DFT results

With DFT (r2SCAN), we obtain for cubic TaRu3 [Pm-3m, cubic] (+0.5% axial strain in the [110] direction) (remark: doubtful: the k-mesh, or the interpolation on it, may be too coarse) an average nearest-neighbour interatomic distance of 2.741 angstrom, a min. Ru–1NN distance of 2.741 angstrom and a mean strain normal to the load axis of -0.149 %.

Calculations on a free-standing 2D crystal of MoReS4 (in-plane εxx = εyy = -1.6%) with DFT-PBE yield an average nearest-neighbour interatomic distance of 2.392 angstrom, a geometric thickness (center to center of the outermost atoms) of 3.333 angstrom, a min. S–1NN distance of 2.378 angstrom and a first-shell S bond distance (max.) of 2.454 angstrom.

With DFT-PBEsol, we obtain for HfZr2CN2 [P-3m1] (on the lattice of HfNb2CN2) an average nearest-neighbour interatomic distance of 2.201 angstrom and a ⟨d⟩ from the Zr site to its 6 NNs of 2.244 angstrom.

With DFT-PBE, we obtain for WMoN2 [P-3m1] (+0.75% shear strain between [0001] and [1-100]) an average nearest-neighbour interatomic distance of 2.179 angstrom, a min. W–1NN distance of 2.175 angstrom and a first-shell W bond distance (max.) of 2.187 angstrom.

With DFT-PBE, we obtain for NbV [Pm-3m] (on the lattice of NbW) an average nearest-neighbour interatomic distance of 2.807 angstrom and a ⟨d⟩ from the V site to its 8 NNs of 2.807 angstrom.

Calculations on hexagonal Pt4SiGe [P-6m2, hexagonal] (lattice fixed to that of Ni4SiGe) with DFT-PBEsol yield an average nearest-neighbour interatomic distance of 2.333 angstrom and a mean distance between the Pt site and its first-shell neighbors of 2.531 angstrom.

Calculations on orthorhombic Tl2NCl [Pmn21, orthorhombic] (lattice fixed to that of In2NCl) with rev-vdW-DF2 yield an average nearest-neighbour interatomic distance of 2.585 angstrom and a mean distance between the Tl site and its first-shell neighbors of 2.718 angstrom.

Calculations on hexagonal Ni6BSi2 [P-62m, hexagonal] (applied [1-100]–[11-20] shear of +1.5%) with DFT-PBE yield an average nearest-neighbour interatomic distance of 2.230 angstrom, a min. Ni–1NN distance of 2.070 angstrom and a first-shell Ni bond distance (max.) of 2.861 angstrom.

Calculations on a free-standing 2D crystal of Ge2BiSb3Te8 (in-plane εxx = εyy = +2.25%) with DFT (r2SCAN) yield an average nearest-neighbour interatomic distance of 2.972 angstrom, a geometric thickness (center to center of the outermost atoms) of 11.04 angstrom, a min. Bi–1NN distance of 3.107 angstrom and a first-shell Bi bond distance (max.) of 3.213 angstrom.

With DFT-PBEsol, we obtain for Zr2MoN3 [P-3m1] (+2% biaxial strain in the (0001) plane, other dimensions held) an average nearest-neighbour interatomic distance of 2.248 angstrom, a min. Mo–1NN distance of 2.221 angstrom and a first-shell Mo bond distance (max.) of 2.221 angstrom.

Calculations on In3Al4P3As4 [R3m] (+1.6% biaxial strain in the (0001) plane, other dimensions held) with DFT-PBEsol yield an average nearest-neighbour interatomic distance of 2.500 angstrom, a min. In–1NN distance of 2.546 angstrom and a first-shell In bond distance (max.) of 2.589 angstrom.

Calculations on K4NaAgCl6 [Cmmm] (+3.38% shear strain between [010] and [001]) with DFT-PBE yield an average nearest-neighbour interatomic distance of 2.901 angstrom, a min. Ag–1NN distance of 2.723 angstrom and a first-shell Ag bond distance (max.) of 2.723 angstrom.

With DFT (LDA), we obtain for tetragonal hafnium zirconate (HfZrO4) [P-4m2, tetragonal] ((001) biaxial strain, ε∥ = +1.5%, ε⊥ = 0) an average nearest-neighbour interatomic distance of 2.075 angstrom, a min. Hf–1NN distance of 2.069 angstrom and a first-shell Hf bond distance (max.) of 2.344 angstrom.

Calculations on a free-standing 2D crystal of PbSnNF (in-plane εxx = εyy = -2.4%) with DFT-PBEsol yield an average nearest-neighbour interatomic distance of 2.253 angstrom, a geometric thickness (center to center of the outermost atoms) of 2.580 angstrom, a min. Pb–1NN distance of 2.358 angstrom and a first-shell Pb bond distance (max.) of 2.434 angstrom.

Calculations on a free-standing 2D crystal of HfTaSe4 (in-plane εxx = εyy = +2%) with DFT-PBE yield an average nearest-neighbour interatomic distance of 2.643 angstrom, a geometric thickness (center to center of the outermost atoms) of 3.202 angstrom, a min. Se–1NN distance of 2.629 angstrom and a first-shell Se bond distance (max.) of 2.694 angstrom.

With DFT-PBE, we obtain for monoclinic In6P4SbAs [C2, monoclinic] (applied [100]–[010] shear of +1.8%) an average nearest-neighbour interatomic distance of 2.615 angstrom, a min. P–1NN distance of 2.583 angstrom and a first-shell P bond distance (max.) of 2.624 angstrom.

Calculations on tetragonal AuTlTe2 [I-4m2, tetragonal] (lattice fixed to that of AgTlTe2) with DFT (r2SCAN) yield an average nearest-neighbour interatomic distance of 2.952 angstrom and a ⟨d⟩ from the Au site to its 4 NNs of 2.744 angstrom.

With DFT-PBE, we obtain for NbAl5 [P6322] (+1.6% uniaxial strain along [0001], other dimensions held) an average nearest-neighbour interatomic distance of 2.840 angstrom, a min. Al–1NN distance of 2.839 angstrom and a first-shell Al bond distance (max.) of 2.903 angstrom.

With DFT-PBEsol, we obtain for Ga2AlP3 [Cmc21] (+2.4% biaxial strain in the (100) plane, other dimensions held) an average nearest-neighbour interatomic distance of 2.386 angstrom, a min. Ga–1NN distance of 2.383 angstrom and a first-shell Ga bond distance (max.) of 2.415 angstrom.

With DFT (r2SCAN), we obtain for cubic ScRh [Pm-3m, cubic] (lattice fixed to that of YRh) an average nearest-neighbour interatomic distance of 2.958 angstrom and a ⟨d⟩ from the Sc site to its 8 NNs of 2.958 angstrom.

Calculations on cubic LiIrAl2 [Fm-3m, cubic] (lattice fixed to that of LiIrGa2) with DFT-PBE yield an average nearest-neighbour interatomic distance of 2.642 angstrom and a ⟨d⟩ from the Al site to its 8 NNs of 2.642 angstrom.

Calculations on orthorhombic TaTiO4 [Cmmm, orthorhombic] (lattice fixed to that of TaNbO4) with DFT-PBE yield an average nearest-neighbour interatomic distance of 2.035 angstrom and a ⟨d⟩ from the Ti site to its 6 NNs of 2.055 angstrom.

With DFT-PBE, we obtain for TiVO4 [Cmmm] (-3% uniaxial strain along [010], other dimensions held) an average nearest-neighbour interatomic distance of 1.928 angstrom, a min. Ti–1NN distance of 1.950 angstrom and a first-shell Ti bond distance (max.) of 1.956 angstrom.

Calculations on tetragonal InAl2NP2 [I-4m2, tetragonal] (lattice fixed to that of InAl2NAs2) with DFT-PBE yield an average nearest-neighbour interatomic distance of 2.281 angstrom and a ⟨d⟩ from the P site to its 4 NNs of 2.474 angstrom.

Calculations on tetragonal Tl3GeF7 [P4/mbm, tetragonal] ((001) biaxial strain, ε∥ = +1.6%, ε⊥ = 0) with DFT (r2SCAN) yield an average nearest-neighbour interatomic distance of 2.188 angstrom, a min. Ge–1NN distance of 1.812 angstrom and a first-shell Ge bond distance (max.) of 1.813 angstrom.

Calculations on orthorhombic titania (TiO2) [Pca21, orthorhombic] (lattice fixed to that of ZrO2) with DFT-PBE yield an average nearest-neighbour interatomic distance of 1.853 angstrom and a ⟨d⟩ from the Ti site to its 7 NNs of 2.160 angstrom.

With DFT-PBE, we obtain for orthorhombic HfZrGe2O8 [C222, orthorhombic] (lattice fixed to that of HfZrTi2O8) an average nearest-neighbour interatomic distance of 1.963 angstrom and a ⟨d⟩ from the Ge site to its 6 NNs of 1.967 angstrom.

Calculations on a free-standing 2D crystal of nickel monoxide (NiO) (in-plane εxx = εyy = +1.5%) with DFT-PBEsol yield an average nearest-neighbour interatomic distance of 1.915 angstrom, a geometric thickness (center to center of the outermost atoms) of 0.000 angstrom, a min. O–1NN distance of 1.915 angstrom and a first-shell O bond distance (max.) of 1.915 angstrom.

Calculations on rhombohedral Nb4WC5 [R-3m, rhombohedral] (lattice fixed to that of Zr4WC5) with DFT-PBE yield an average nearest-neighbour interatomic distance of 2.301 angstrom and a ⟨d⟩ from the Nb site to its 6 NNs of 2.328 angstrom.

Calculations on trigonal SnSi7 [P3m1, trigonal] ((0001) biaxial strain, ε∥ = +2%, ε⊥ = 0) with DFT (r2SCAN) yield an average nearest-neighbour interatomic distance of 2.403 angstrom, a min. Si–1NN distance of 2.365 angstrom and a first-shell Si bond distance (max.) of 2.606 angstrom.

Calculations on Ag2PdSn [Pm] (-1.5% biaxial strain in the (100) plane, other dimensions held) with DFT (r2SCAN) yield an average nearest-neighbour interatomic distance of 2.798 angstrom, a min. Sn–1NN distance of 2.772 angstrom and a first-shell Sn bond distance (max.) of 3.098 angstrom.

With DFT-PBE, we obtain for monoclinic InGaAlP3 [Cm, monoclinic] ((100) biaxial strain, ε∥ = +1.5%, ε⊥ = 0) an average nearest-neighbour interatomic distance of 2.428 angstrom, a min. Ga–1NN distance of 2.402 angstrom and a first-shell Ga bond distance (max.) of 2.441 angstrom.